DFT results

| Formula | Symmetry | Case | Functional | Remark | Result |
|---|---|---|---|---|---|
| beta-Si₃N₄ | P6₃/m, #176 | Si-site Ti paired with Si-site Mg, most stable geometry for each charge state | r²SCAN | not checked against measurements | trace of the relaxation volume tensor for q = -2, EF at the VBM 17.1 Å³; relaxation volume at charge -2, Fermi level at the bottom of the conduction band 12.5 Å³; slope of defect formation energy vs. (001) biaxial tensile strain, charge state -2, Fermi level at VBM -316 meV/%; strain sensitivity of the defect formation energy under [100] uniaxial tensile stress, signed minimum over orientations (q = -2, Fermi level at VBM) -112 meV/%; max. dE_f/dε over orientations (uniaxial stress ∥ [100], tensile ε > 0, q = -2, EF = E_VBM) -63 meV/% |
| free-standing (101̄1) film of hexagonal La₂O₃, space group P-3m1, 6 cation layers thick | - | Miller indices referred to a 3.9 × 3.9 × 6.1 Å cell, 2×1 surface cell, 3 HF adsorbed per 55 Å² cell on each surface | one-shot HSE06 on r2SCAN+rVV10 orbitals and geometries | this method missed its lab check; sensitive to the arrangement of H; the k-mesh can miss a band edge | depth of the bulk valence band maximum below the average of the two surface vacuum levels 6.96 eV |
| reconstructed SrO-terminated tetragonal SrTiO₃(001) after hydroxylation, with bridging OH on two Sr and lattice OH, carrying 3.3 adsorbed HCl per nm² | - | in-plane supercell area: 1.21 nm2 | RPBE//r2SCAN+rVV10 | a rebuilt layer, which a real surface needn't reach | change in the vacuum level from the unmodified surface, with potentials aligned deep in the slab 1.44 eV |
| amorphous In-Ga-Zn oxide (In:Ga:Zn = 2:1:3) | - | O atom (of a hydroxyl; neighbours In at 2.16 Å (which has 6 O), In at 2.20 Å (6 O), In at 2.36 Å (6 O); H at 0.975 Å; 0.98 Å from the defect) at interstitial H (charge +1; as a hydroxyl; nearest metals In at 2.5 Å, Zn at 2.6 Å, In at 2.6 Å, Zn at 2.7 Å and Zn at 2.8 Å), 1 eV broadening, energy scale calibrated to ZnO's measured peak | r2SCAN with a full core hole | such values missed their lab check; a learned potential made the glass | X-ray absorption onset E_onset at the O K edge (0.25 Mb criterion) 533.50 eV; spectral centroid Ec of the oxygen K-edge absorption in the range 528 to 548 eV 539.24 eV; X-ray absorption peak energy Ep (O K edge, 1st of 3 peaks) 535.6 eV; absorption peak position E_peak at the O K edge (peak 2 of 3) 537.6 eV; photon energy at the 3rd of 3 O K-edge absorption maxima 540.3 eV |
| freestanding (101)-oriented tetragonal ZrO₂ (P42/nmc) thin film with a thickness of 6 cation layers | - | indexed on a 3.6 × 3.6 × 5.2 Å cell, with 2 H2O taken up on each face, doped with 2 Y for Zr and 1 O vacancy per 45 Å² cell, dopants in the outermost cation layer | r2SCAN+rVV10 | this method missed its lab check | energy of segregation from the film centre (negative if exothermic) -0.660 eV per Y |
| amorphous SiO2 with one OH group to six Si (modelled as Si36O75H6) | - | reaction Si-O + CH3OH → Si-OCH3 + H-O of one molecule with one Si-O bond, at one 1.63 Å bond picked for a low transition state, with the attacked Si bonded to 4 O, and the leaving O to 2 Si at an angle of 138° to the bond | r2SCAN on r2SCAN+rVV10 geometries | not checked against measurements; the glass is a bond-switching model | encounter complex energy relative to the infinitely separated molecule and glass -0.29 eV |
| reaction HCl + In(NH₂)₂(NH₃)(NHIn(NH₂)₂(NH₃)) → InCl(NH₂)₂(NH₃) + In(NH₂)₃(NH₃) in aqueous solution | - | undissociated solutes at 1 mol L⁻¹ in pure water, no explicit solvent molecules | PBE0-D3(BJ)/SMD//B3LYP-D4 | checked against only a few measurements | ΔrG(25 °C) -120.1 kJ/mol |
| solid Os(C5Me5)H5 | - | crystalline molecular solid of P21212 symmetry, 4 formula units per primitive unit cell | rev-vdW-DF2 | - | mass density 2.064 g/cm3; smallest lattice constant 6.061 Å; second-longest unit-cell edge 13.239 Å; longest lattice parameter 13.257 Å; wavenumber of the lowest-lying optical phonon at the Brillouin zone center 6 cm-1 |
| reaction of HF with Si(OH)F₂–GeH₃ (model compound for SiGe) that cleaves the Si–Ge linkage in aqueous solution | - | microsolvated by 3 extra waters, 1 mol/L etchant, associative route | PBE0-D3(BJ)/SMD//B3LYP-D4 | this method missed its lab check; the change with temperature is unreliable; ωB97M-V's barriers for Ge and SiGe are far above those from measured etch rates | base-10 logarithm of the per-bond Eyring rate in s⁻¹ at 80 °C and an etchant concentration of 1 mol L⁻¹ 0.4 |
| unmodified NiAl (110) surface | - | ordered monolayer of the carboxylic acid C3H6O2 (R-COOH → RCOO* + ½ H2, R = ethyl) | optB88-vdW on rev-vdW-DF2 geometries | this kind of calculation missed its lab check | coverage Γ with the lowest energy per adsorbed molecule (3.46 or 4.33) 4.33 molecules/nm² |
| an N vacancy with added 2 H near the interface of Al2O3 on GaN(0001) | - | 4.1 Å into the GaN from interface 1, the Ga face, (0001), of GaN against Al2O3 | HSE06 | one site in one model | total spin magnetisation in charge state 0 1 μB; Hirshfeld spin population of the most spin-polarized atom, Ga, charge state 0 0.17 μB |
| hydroxylated monoclinic HfO₂(1̄11) slab carrying 2.3 bridging and 2.3 terminal OH groups per square nanometer | - | band of the Al-O stretch of OH bonded to Al and Hf (mixed with the rock of CH2 bonded to Al and C; one mode per cell) at the reacting site after the step O-H* + AlEt3 → O-AlEt2* + C2H6, slab model with a cell area of 1.3 nm² | rev-vdW-DF2 | not checked against measurements; the product may have lower forms | IR band intensity per simulation cell (electric field along the surface normal) 4.6 km/mol |
| α-cristobalite SiO₂(101) surface with 4.9 single silanol groups/nm² | - | reaction O-H* + Mg(EtCp)2 → O-Mg(EtCp)* + EtCpH (first ligand exchange), computational cell spanning 1.63 nm^2 | rev-vdW-DF2//r2SCAN+rVV10 | r2SCAN+rVV10 missed its lab check on barriers; the path ends above the lowest product, and the step's own rise may be far lower | overall activation energy (maximum energy increase from any state to any later state, including desorption) 1.05 eV |
| glassy TiSi₂O₆ | - | reaction Si-O + H2O → Si-OH + H-O of one molecule with one Si-O bond, at one Si–O–Ti linkage of 140° chosen for a low-energy product, scissile bond 1.64 Å, 4 O around the attacked Si, 1 Si and 1 Ti around the leaving O | transition-state theory on r2SCAN+rVV10 | not checked against measurements; a learned potential made the glass; other bonds change too; the search is unsure in glasses with a metal; includes the molecule's move from another atom, where it may react more easily; no tunnelling or back reaction | intrinsic rate constant at 400 °C with the molecule in place at the bond (log10 of the value in s⁻¹) 4.6; intrinsic rate constant at 900 °C with the molecule in place at the bond (log10 of the value in s⁻¹) 8.2 |
| Rh(111) (clean) | - | band of the in-plane vibration of H bonded to three Rh (the lower in wavenumber of 2 such; one mode per cell) at the reacting site after the step N2H4 → NHNH2* + H* (N2H4 dissociates at a bond to H), slab model with a cell area of 1.0 nm² | r2SCAN+rVV10 | such values missed their lab check in r2SCAN+rVV10; the product may have lower forms | band position (harmonic approximation) 759 cm-1; harmonic frequency with H replaced by D 537 cm-1 |
| amorphous gallium zinc oxide with an atomic Ga:Zn ratio of 5:1 | - | O atom (of a hydroxyl; neighbours Ga at 1.89 Å (which has 4 O), Ga at 1.90 Å (4 O); H at 0.991 Å; 0.99 Å from the defect) at interstitial H (charge +1; as a hydroxyl; nearest metals Ga at 2.4 Å, Ga at 2.5 Å, Ga at 2.7 Å, Ga at 3.1 Å and Ga at 3.4 Å), 1 eV broadening applied, energy calibrant: measured ZnO peak | LAK with a full core hole on r2SCAN geometries | such values missed their lab check; a learned potential made the glass; includes a lasting rearrangement of the glass | X-ray absorption onset E_onset at the O K edge (0.25 Mb criterion) 534.43 eV; spectral centroid Ec of the oxygen K-edge absorption in the range 528 to 548 eV 539.65 eV; X-ray absorption peak energy Ep (O K edge, 1st of 3 peaks) 536.2 eV; absorption peak position E_peak at the O K edge (peak 2 of 3) 537.8 eV; photon energy at the 3rd of 3 O K-edge absorption maxima 543.8 eV |
| h-BN | - | vacant N site paired with N-site C, at the measured lattice, charge +1, spin 1/2, about Cs symmetry, nucleus: B with 2 N at 1.43 to 1.44 Å and 1 C at 1.54 Å, 1.54 Å from the atom with the most spin | PBEsol on HSE06 geometries | - | isotropic hyperfine parameter a for ¹¹B -13.6 MHz; ¹¹B anisotropic hyperfine constant b (A∥ = a + 2b) -1.47 MHz; nuclear quadrupole coupling constant of ¹¹B 3.74 MHz; integrated spin magnetization in the atom's Voronoi volume 0.025 electrons |
| intermediate of the gas-phase ligand exchange Pt(CH2CHCH2)2 + SiH3N(CH3)2 → Pt(CH2CHCH2)(N(CH3)2) + SiH3CH2CHCH2 | - | S = 0, new bonds formed and old bonds not yet broken | ωB97X-D3(BJ) | - | interatomic distance R(Pt-C) for the bond cleaved during the reaction 2.22 Å; Mayer bond order of the Pt–C bond broken in the reaction 1.01; interatomic distance R(Si-N) for the bond cleaved during the reaction 2.20 Å; Mayer bond order of the Si–N bond broken in the reaction 0.40; Pt–N separation for the bond created by the reaction 2.07 Å; Mayer bond order for the platinum–nitrogen bond established in the course of the reaction 0.51 |
| amorphous indium zinc oxide with an atomic In:Zn ratio of 1:3 | - | Zn atom (bonded to 4 O at 1.94 to 2.05 Å) (the lower in coupling of 2 such), quenched structure 5, no defects | LAK on r2SCAN geometries | such values missed their lab check; a learned potential made the glass | ⁶⁷Zn C_Q 14.2 MHz |
| clean GaAs(110) slab | - | O atom (bonded to Ru) of intact adsorbed RuO4, coverage = 0.74/nm2 | HSE06 ΔSCF on r2SCAN+rVV10 geometries | not checked against measurements; partly dissociated, with a bond stretched by over 18%; a bond of the surface opens; less sure, as electrons probably drifted into a level that the hole pulls down | O 1s binding energy shift relative to O bonded to Ru in gas-phase RuO₄ -3.84 eV |
| hydroxylated α-Al₂O₃(0001) with 15.3 bridging OH/nm² | - | reaction O-H* + Ni(iPr-amd)2 → O-Ni(iPr-amd)* + HiPr-amd (first ligand exchange; iPr-amd = N,N'-diisopropylacetamidinato), 1.37 nm² simulation cell | rev-vdW-DF2//r2SCAN+rVV10 | r2SCAN+rVV10 missed its lab check on barriers; a higher saddle may lie on the way; a spin crossing wasn't calculated; the path ends above the lowest product, and the step's own rise may be far lower | overall activation energy, largest rise from any state to a later one, with desorption included 1.89 eV |
| adlayer of hfac on Al/Cu-terminated η2-CuAl(001) (axes b < c < a) | - | 1.48 nm² cell, hfac: hexafluoroacetylacetonate | r2SCAN+rVV10//rev-vdW-DF2 | not checked against measurements | average formation energy per adsorbate at a coverage of 2.7 nm⁻², relative to gas-phase H₂O, CH₄, HF and H₂ 7.86 eV |
| wurtzite ZnO | P63mc | As on O's site, net spin 1 μB at charge +2 and 2 μB at charge +1, in a metastable form at charge +2 | DD-r2SCAN | one charge is never the lowest (negative U); a lower electronic state was found; such values missed their lab check | relaxation energy in charge state +2, from the equilibrium geometry of charge state +1 0.59 eV; electron–phonon coupling strength (Huang–Rhys factor) in charge state +2, from the geometry of charge state +1 22; effective harmonic phonon energy of the q = +2 potential energy curve in the +2/+1 configuration coordinate diagram 19 meV; relaxation energy in charge state +1, from the equilibrium geometry of charge state +2 0.70 eV; electron–phonon coupling strength (Huang–Rhys factor) in charge state +1, from the geometry of charge state +2 24; effective harmonic phonon energy of the q = +1 potential energy curve in the +2/+1 configuration coordinate diagram 23 meV |
| Ir(CH₂CHCH₂)(CO)₃* → Ir(CO)₃* + CH₂CHCH₂* on Ir(111) with 3.1 CH₂CHCH₂/nm² preadsorbed | - | periodic surface cell of 1.61 square nanometres | harmonic transition-state theory on RPBE//rev-vdW-DF2 | a bond is so stretched that an adsorbate may be little more than its pieces; a ligand is bound by another atom than usual; the barrier may be far too high, as the path may not begin at the reactant's lowest pose; may be too fast, as any rise to the separated fragments isn't counted; the reactant is unbound in this method, so this means little | base-10 logarithm of the forward reaction rate constant in s⁻¹ at 200 °C 6.7; base-10 logarithm of the forward reaction rate constant in s⁻¹ at 300 °C 7.9; base-10 logarithm of the forward reaction rate constant in s⁻¹ at 400 °C 8.8 |
| HfB₂ | P6/mmm, #191 | solute Ta atoms, element-rich limits at μi = μi(pure element) or where a vacancy formation energy reaches zero, other compounds neglected | PBEsol on r2SCAN geometries | not checked against measurements; may not be converged with the cell's size; this route is in doubt | Hf-rich equilibrium activation enthalpy of interstitial diffusion, with its most stable site as the zero of energy 15.33 eV; B-rich equilibrium activation enthalpy of interstitial diffusion, with its most stable site as the zero of energy 18.56 eV |
| TiSi₂(001) (Strukturbericht C54, clean surface) | - | C atom (bonded to 3 H and N; C-N 1.44 Å) of intact adsorbed SiH(NMe2)3, coverage = 0.64/nm2 | r2SCAN on r2SCAN+rVV10 geometries | the thin slab distorts; the surface is metastable, as it has a lower form | Bader charge on C in the ground state 0.37 e; QTAIM charge of C in the presence of the core hole, including the hole's charge -0.78 e; Bader electrons gained by the adsorbate upon core-hole creation (overestimates the charge transfer) 0.37 |
| gas-phase dissociation Cu(thd)2 → Cu(thd) + thd | - | thd: 2,2,6,6-tetramethyl-3,5-heptanedionato | ωB97M-V//ωB97X-D3(BJ) | not checked against measurements | bond dissociation energy D_0 3.24 eV |
| clean Cu₂O(111) slab | - | N atom (bonded to 2 C and Si) of intact adsorbed SiMe2(NMe2)2, coverage = 0.81/nm2 | PBEsol ΔSCF on r2SCAN+rVV10 geometries | not checked against measurements; another termination may be more stable; the surface is metastable, as it has a lower form | N 1s core-level binding energy minus that of N bonded to 2 C and one Si in SiMe2(NMe2)2(g) 0.28 eV |
| Ga_Si near the Si₃N₄/GaN polar-face interfaces | - | 5.0 Å into the amorphous Si3N4 from interface 2, the N face, (000-1), of GaN against Si3N4, at a site bonded to 4 N, Fermi level at the VBM of GaN, against α-Ga and Si | HISS | one site in one model; a hybrid's energy for a metal is a doubtful reference; not checked against measurements | formation energy of the defect with charge q = +1 -0.07 eV; formation energy of the defect with charge q = 0 2.16 eV; formation energy of the defect with charge q = -1 4.67 eV |
| monoclinic-phase (001) HfO₂ on top of a-SiO₂ | - | O atom (bonded to 4 Hf at 2.09 to 2.26 Å; 2.1 Å from the defect's centre; 5.2 Å into the monoclinic HfO2 from the interface) at interstitial H (charge -1; 4.5 Å into the monoclinic HfO2 from the interface) in a stack | PBEsol ΔSCF on HSE06 geometries | atoms' shifts narrowly missed their lab check; one small model of the interface | EB(O 1s) − mean EB(O 1s, interior of defect-free monoclinic HfO₂) -0.24 eV; O 1s initial-state BE shift relative to the average for atoms inside pristine monoclinic HfO₂ -0.22 eV; final-state component of the O 1s CLS vs. the mean line in the interior of pristine m-HfO₂ -0.02 eV |
| HfS₂ (P-3m1) with 2.08% of the S sites occupied by Br (6.2×10²⁰ cm⁻³) | - | bulk layered host at its undoped r2SCAN+rVV10 lattice constants, regularly spaced neutral dopants, without spin-orbit effects | HSE06 on r2SCAN+rVV10 geometries | not checked against measurements | Fermi energy measured from the bottom of the conduction band for rigid filling of the undoped host bands with as many electrons 0.112 eV; DOS at the Fermi level in the rigid-band approximation (undoped host, same electron density) 9.9e+21 per eV per cm³ |
| ordered Mg₀.₂₅Zn₀.₇₅Se | P4̄3m, #215 | Zn-site Pd, alloy with ordered site occupancies | DD-RSH-CAM | - | highest stable charge state 1 e; lowest stable charge state q -1 e |